At the DFT (PBEsol) level, Ca2SbBr (R-3m) shows a Debye temperature derived from elastic moduli of 209.9 K.
At the r2SCAN meta-GGA level, In2Al5As4Bi3 (R3m) (+0.8% [1-100] uniaxial strain) shows a ΔE vs. the undeformed cell of 0.432 meV/atom and an axial stress under uniaxial loading (tensile positive) of 0.610 GPa.
At the r2SCAN meta-GGA level, ordered Mg0.25Zn0.75O (P-43m) (at p = 2 GPa) shows a direction-averaged lattice contribution to the thermal conductivity at 300 K of 33.13 W/m·K and an isotopically pure lattice thermal conductivity κ_pure at 300 K, averaged over x, y and z of 36.18 W/m·K.
At the WC level, Zr2N (I41/amd) (remark: doubtful: it includes the strain energy of another functional's geometry) shows an E_form of -1.52 eV/atom.
According to HSE06 hybrid DFT, K3WO3F3 (R3) has a theoretical minimum direct band gap of 6.205 eV. Experimentally, K3WO3F3 (monoclinic, Cm) has a band gap of 4.3 eV (298 K, minimum energy of interband transitions).
At the PET-OMAD-S (machine-learned potential) level, TaNbRuN3 (Amm2) shows an E_form of -0.70 eV/atom.
At the PET-OMat-S+D3(BJ) (machine-learned potential) level, Cd4Zn3S5Te2 (R3m) ((0001) plane strained biaxially by +1%, remaining dimensions unchanged) shows a ΔE vs. the undeformed cell of 1.729 meV/atom and an average in-plane stress (σxx + σyy)/2 (tensile > 0) of 1.081 GPa.
At the DFT-LDA level, Ti2Te5S (Pm) (remark: doubtful: it includes the strain energy of another functional's geometry) shows an E_form of -0.61 eV/atom.
According to DFT (PBEsol), ordered Ba0.5Sr0.5CaOS (P3m1) has a static dielectric constant κ of 9.7.
At the SevenNet-0+D3(BJ) (machine-learned potential) level, ordered BeSnP1.5As0.5 (C2) ((001) biaxial strain, ε = +2.4%) shows an atomic volume of 20.2 Å³ per atom.
According to r2SCAN meta-GGA, BaAl2Se4 (Cccm) (same cell size and shape as BaAl2S4) has an average nearest-neighbor distance of 2.479 Å and a mean bond length between the Se site and its 2 nearest neighbours of 2.366 Å.
At the HSE06 hybrid DFT level, Ba2SeH2 (I4/mmm) ((100) biaxial strain, ε = -1%) (remark: without LO-TO splitting) shows a highest-frequency Γ mode without LO–TO splitting of 869 cm⁻¹.
At the PET-OMat-S (machine-learned potential) level, InSnBi (F-43m) shows a Hill shear modulus of 9.54 GPa, a modulus of elasticity (Hill average) of 26.55 GPa, a C11 of 55.28 GPa, a C12 of 33.57 GPa, a C44 of 8.75 GPa and a ν (Hill average) of 0.392.
According to r2SCAN meta-GGA, Sc3Al3P2O6 (C2/m) has a theoretical density of 3.476 g cm⁻³, an average nearest-neighbor distance of 2.034 Å, a lattice parameter a of 10.15 Å, a cell parameter along the b axis of 6.449 Å, a c-axis length of 6.002 Å and a β (conventional cell) of 114.6 deg.
According to r2SCAN meta-GGA, Ti2GaAl (Fm-3m) (on the lattice of Sc2GaAl) (remark: doubtful) has a largest atomic spin magnetic moment of 0.850 μB.
At the revPBE0 level, Cu2Ge3O8 (C2/m) (remark: not the ground state) shows a highest Gamma-point phonon wavenumber of the calculated cell of 744.0 cm⁻¹ and a largest atomic spin magnetic moment of 0.789 μB.